Crystal	Symmetry	Functional	Result	measured
ZnTl<sub>2</sub>I<sub>4</sub>	I-42m	r2SCAN+rVV10	mass density 6.30 g/cm³; signed distance to the hull of all other phases (positive above) 9 meV atom⁻¹; cohesive energy 2.44 eV/atom	-
RuMo<sub>3</sub>	Pm-3n	DFT (r2SCAN)	mass density 10.60 g/cm³; signed distance to the hull of all other phases (positive above) 72 meV atom⁻¹; cohesive energy 5.74 eV/atom; electronic DOS g(E<sub>F</sub>) 1.00 per eV per atom	-
Cs3Ge3BrCl8	Cm	r2SCAN+rVV10	mass density 3.47 g/cm³; signed distance to the hull of all other phases (positive above) 1 meV atom⁻¹; cohesive energy 3.32 eV/atom	-
Mo<sub>2</sub>CCl<sub>2</sub>	P-3m1	r2SCAN+D4	mass density 5.50 g/cm³; signed distance to the hull of all other phases (positive above) 165 meV atom⁻¹	-
ZnLi<sub>2</sub>GeS<sub>4</sub>	Pmn2<sub>1</sub>	DFT (r2SCAN)	mass density 2.92 g/cm³; signed distance to the hull of all other phases (positive above) 9 meV atom⁻¹; cohesive energy 3.57 eV/atom	ZnLi2GeS4 (α, orthorhombic): density = 2.922 g/cm³ (X-ray density)
BeIr<sub>2</sub>ThB	I4mm	DFT (r2SCAN)	mass density 13.91 g/cm³; signed distance to the hull of all other phases (positive above) 34 meV atom⁻¹; cohesive energy 6.81 eV/atom; electronic DOS g(E<sub>F</sub>) 0.29 per eV per atom	-
TcZrSb	I4/mmm	DFT (r2SCAN)	mass density 8.39 g/cm³; signed distance to the hull of all other phases (positive above) -6 meV atom⁻¹; cohesive energy 5.38 eV/atom; electronic DOS g(E<sub>F</sub>) 0.68 per eV per atom	-
CdAg<sub>2</sub>TeI<sub>2</sub>	Pmn2<sub>1</sub>	r2SCAN+rVV10	mass density 5.68 g/cm³; cohesive energy 2.51 eV/atom	-